[HSE06 hybrid DFT] h-boron nitride (P63/mmc, No. 194), complex of Mg at the B position and a N vacancy (Mg(B)–V(N)), at the measured lattice, charge +1, spin 1/2, about Cs symmetry, nucleus: Mg with 3 N at 1.98 to 2.19 Å, part of the defect, 1.98 Å from the atom with the most spin (remark: the isotropic part lacks core polarization): principal value of A(²⁵Mg) with the lowest magnitude = 9.60 MHz, ²⁵Mg principal hyperfine coupling constant of intermediate magnitude = 12.1 MHz, principal value of A(²⁵Mg) with the greatest magnitude = 12.5 MHz
[HSE06 ΔSCF on r²SCAN+rVV10 geometries] (101) face of alpha-cristobalite SiO2 carrying 4.9 hydroxyls per square nanometre as single silanols, N atom (in C8H24N4O3Ta; bonded to 2 C and Ta; accepting an H bond from O; N-C 1.43 to 1.47 Å, N-Ta 2.17 Å; one of 3 alike) of the adsorbed product of the step O-Ta(NMe2)4* + O3 → O-Ta(NMe2)3(NMeCH2-OOOH)* (earlier: Ta(NMe2)5 binds at O-H and loses NMe2 as HNMe2), θ = 0.61 nm⁻² (remark: its lab check passed, but had no case like this; the product may have lower forms): BE(N 1s) relative to E_vac of the surface prior to adsorption (single-line experimental calibration) = 403.49 eV
[LAK with a full core hole on r²SCAN geometries] low-density amorphous InGaZnO4 (5.24 g/cm³), O atom (neighbours Ga at 1.75 Å (which has 3 O), Ga at 1.90 Å (4 O), Zn at 1.96 Å (4 O); 2.95 Å from the defect) at an O vacancy (charge +2; the missing O was bonded to 2 In and 1 Ga; nearest metals In at 2.4 Å, Ga at 2.5 Å, In at 2.6 Å, Ga at 3.2 Å and In at 3.4 Å) (remark: such values missed their lab check; a learned potential made the glass): O K-edge NEXAFS onset shift referenced to the same atom without the defect = -1.59 eV, shift in the center of gravity of the O K-edge absorption relative to the same atom without the defect = -0.02 eV
[r²SCAN+rVV10] wurtzite Al0.67Sc0.33N(0001) capacitor with short-circuited Pt(111) electrodes, 8 cation planes thick, ordered alloy with zigzag chains of the rarer cation, fcc Pt strained to fit the film, abrupt single-domain model, with Al in place of the metal of the electrode's first plane at its top interface, polarized toward the top interface, at the interface that the polarization points toward (remark: not checked against measurements; an electrode reconstructed): area density of Al···Al contacts spanning the film–electrode interface = 3.6 per nm², shortest interatomic distance between aluminum in the film and aluminum in the electrode = 2.76 Å, average Al(film)–Al(electrode) contact distance = 2.76 Å, areal density of Sc(film)–Al(electrode) contacts = 10.9 per nm², shortest Sc(film)–Al(electrode) distance = 3.13 Å, ⟨d⟩ of Sc(film)–Al(electrode) contacts = 3.14 Å
[r2SCAN meta-GGA] 2H-molybdenum(IV) sulfide (P63/mmc, No. 194), complex of C at the S position and C at the S position (C(S)–C(S)), 2H polytype, at the measured lattice, charge 0, D3h symmetry, local vibrational mode: the 3rd highest of 5, shared by the defect's C and C, 2-fold degenerate: fractional contribution to the mode's kinetic energy from the defect's other carbon atom = 0.50, proportion of the vibrational mode's kinetic energy carried by one atom of the defect's carbon pair = 0.49
[harmonic transition-state theory on rev-vdW-DF2] CH3CH(CH)NCHCNC(CH3)CH3* dissociation into CH3C(CH3)NCCHN* and CH3CHCH* on the Co/Si-terminated CoSi2(110) surface (remark: this method missed its lab check on barriers): log10 of the forward rate constant in s⁻¹ at 200 °C = 6.2, log10 of the forward rate constant in s⁻¹ at 300 °C = 7.5, log10 of the forward rate constant in s⁻¹ at 400 °C = 8.4, 300 °C reverse rate constant per site at unit coverages, log10(k/s⁻¹) = 2.9
[r2SCAN meta-GGA] ZrO2 (polar orthorhombic Pca2₁) doped with Sc on 12.5% of the cation sublattice and charge-balanced by vacancies on 3.12% of O sites, (111) film with ε_xx = ε_yy = 0% in the film plane, one Zr28Sc4O62 SQS supercell, homogeneous reversal via space group Pbcm, O atoms traversing the cation planes (remark: not checked against measurements; the polar phase is strongly distorted): polarisation switching barrier = 172.6 meV per formula unit, energy difference between the reversed and initial states at fixed dopant positions = 12.4 meV per formula unit, half the switched polarization along c = 75.1 μC/cm²
[PBE0-D3(BJ)//ωB97X-D3(BJ)] ligand-exchange pathway from MoI4 + SiH2Cl2 to MoHI3 + SiHCl2I in the gas phase (remark: not checked against measurements): heat of reaction ΔH at 298 K = 54.4 kJ/mol